First-principles data

CHOH adsorbed on Mo(110) with an F precoverage of 10.7 nm⁻² (in-plane cell area 1.12 nm²) was studied in r2SCAN+rVV10//rev-vdW-DF2 (remark: the same calculation in rev-vdW-DF2 missed its lab check on clean surfaces; the layer rearranges into a higher form than its reference, and a lower one may exist; an adsorbed state may be short-lived; the layer has a lower arrangement that the search missed), where its change in adsorption energy relative to the clean surface (positive = weaker binding) equals 0.14 eV.
Within r2SCAN+rVV10//rev-vdW-DF2, H2 adsorbed on Ru(0001) precovered with 2.5 acac per nm² (1.59 nm² cell, acac: acetylacetonate) (remark: the same calculation in rev-vdW-DF2 missed its lab check on clean surfaces; it may split as it lands; the clean surface's cell may differ in width) is found to have a change in adsorption energy relative to the clean surface (positive = weaker binding) of 0.12 eV.